{"formula": "AgSn3Se4", "sg": "Cmmm", "xc": "r²SCAN+rVV10", "shear modulus μ [GPa]": 22.9, "modulus of elasticity in tension [GPa]": 61.3, "Poisson's ratio": 0.34, "mass per unit volume [g/cc]": 6.55, "hydrostatic bulk modulus [GPa]": 62.5, "universal elastic anisotropy index": 1.2}
{"formula": "MnFe3Co8Ga4", "sg": "R-3m", "xc": "r²SCAN", "shear modulus μ [GPa]": 104, "modulus of elasticity in tension [GPa]": 265, "Poisson's ratio": 0.28, "mass per unit volume [g/cc]": 8.85, "hydrostatic bulk modulus [GPa]": 198, "universal elastic anisotropy index": 1.2}
{"formula": "Y4ZnGa3", "sg": "Imm2", "xc": "r²SCAN", "shear modulus μ [GPa]": 43.1, "modulus of elasticity in tension [GPa]": 107, "Poisson's ratio": 0.24, "mass per unit volume [g/cc]": 5.49, "hydrostatic bulk modulus [GPa]": 69.4, "universal elastic anisotropy index": 0.80}
{"formula": "La3Ni2In3", "sg": "C2/m", "xc": "r²SCAN", "shear modulus μ [GPa]": 26.2, "modulus of elasticity in tension [GPa]": 68.7, "Poisson's ratio": 0.31, "mass per unit volume [g/cc]": 7.30, "hydrostatic bulk modulus [GPa]": 59.2, "universal elastic anisotropy index": 1.9}
{"formula": "Sm3GaO6", "sg": "Cmc2_1", "xc": "r²SCAN", "shear modulus μ [GPa]": 61.2, "modulus of elasticity in tension [GPa]": 161, "Poisson's ratio": 0.31, "mass per unit volume [g/cc]": 7.19, "hydrostatic bulk modulus [GPa]": 144, "universal elastic anisotropy index": 0.30}
{"formula": "Y5Ni2", "sg": "C2/c", "xc": "r²SCAN", "shear modulus μ [GPa]": 17.9, "modulus of elasticity in tension [GPa]": 48.4, "Poisson's ratio": 0.35, "mass per unit volume [g/cc]": 5.20, "hydrostatic bulk modulus [GPa]": 54.8, "universal elastic anisotropy index": 1.1}
{"formula": "Ca3Pt4As4", "sg": "Pmmm", "xc": "r²SCAN", "shear modulus μ [GPa]": 26.6, "modulus of elasticity in tension [GPa]": 73.1, "Poisson's ratio": 0.38, "mass per unit volume [g/cc]": 9.04, "hydrostatic bulk modulus [GPa]": 92.1, "universal elastic anisotropy index": 6.3}
{"formula": "ZrNiAs", "sg": "P-6m2", "xc": "r²SCAN", "shear modulus μ [GPa]": 82.1, "modulus of elasticity in tension [GPa]": 211, "Poisson's ratio": 0.28, "mass per unit volume [g/cc]": 7.79, "hydrostatic bulk modulus [GPa]": 157, "universal elastic anisotropy index": 0.16}
{"formula": "Ca2Mg3Pt2", "sg": "C2/m", "xc": "r²SCAN", "shear modulus μ [GPa]": 27.9, "modulus of elasticity in tension [GPa]": 72.2, "Poisson's ratio": 0.29, "mass per unit volume [g/cc]": 5.79, "hydrostatic bulk modulus [GPa]": 57.7, "universal elastic anisotropy index": 0.39}
{"formula": "BaSr8In2", "sg": "C2/m", "xc": "r²SCAN", "shear modulus μ [GPa]": 8.0, "modulus of elasticity in tension [GPa]": 20.3, "Poisson's ratio": 0.26, "mass per unit volume [g/cc]": 3.32, "hydrostatic bulk modulus [GPa]": 13.8, "universal elastic anisotropy index": 1.9}
{"formula": "Sc2SbO", "sg": "Pmmn", "xc": "r²SCAN", "shear modulus μ [GPa]": 33.1, "modulus of elasticity in tension [GPa]": 89.8, "Poisson's ratio": 0.36, "mass per unit volume [g/cc]": 5.24, "hydrostatic bulk modulus [GPa]": 102, "universal elastic anisotropy index": 10}
{"formula": "Y8SiTe3Se3", "sg": "R-3m", "xc": "r²SCAN+rVV10", "shear modulus μ [GPa]": 38.2, "modulus of elasticity in tension [GPa]": 95.9, "Poisson's ratio": 0.26, "mass per unit volume [g/cc]": 5.46, "hydrostatic bulk modulus [GPa]": 65.4, "universal elastic anisotropy index": 1.0}
{"formula": "Y2Mg3Au2", "sg": "C2/m", "xc": "r²SCAN", "shear modulus μ [GPa]": 31.1, "modulus of elasticity in tension [GPa]": 80.8, "Poisson's ratio": 0.30, "mass per unit volume [g/cc]": 6.74, "hydrostatic bulk modulus [GPa]": 67.3, "universal elastic anisotropy index": 0.74}
{"formula": "BaCa6V4O17", "sg": "R-3m", "xc": "r²SCAN", "shear modulus μ [GPa]": 38.5, "modulus of elasticity in tension [GPa]": 101, "Poisson's ratio": 0.31, "mass per unit volume [g/cc]": 3.58, "hydrostatic bulk modulus [GPa]": 89.1, "universal elastic anisotropy index": 0.16}
{"formula": "BaSn(PO4)2", "sg": "P-3", "xc": "r²SCAN", "shear modulus μ [GPa]": 41.0, "modulus of elasticity in tension [GPa]": 98.1, "Poisson's ratio": 0.20, "mass per unit volume [g/cc]": 4.51, "hydrostatic bulk modulus [GPa]": 53.6, "universal elastic anisotropy index": 0.36, "experiment": "BaSn(PO4)2 (C2/m): density 4.369 g/cm³ (single crystal, 298 K, X-ray density, single-crystal X-ray diffraction)"}
{"formula": "C4H10CuN12", "sg": "P2_1/c", "xc": "r²SCAN+rVV10", "shear modulus μ [GPa]": 11.9, "modulus of elasticity in tension [GPa]": 31.0, "Poisson's ratio": 0.30, "mass per unit volume [g/cc]": 2.10, "hydrostatic bulk modulus [GPa]": 24.2, "universal elastic anisotropy index": 1.2}